Simulation summary

Q: What does r2SCAN+D3(BJ) give for LuHBrI [#164] (P-3m1 chemical order, 15% hetero-pairs)?
A: The heat of formation is -1.6 eV/atom.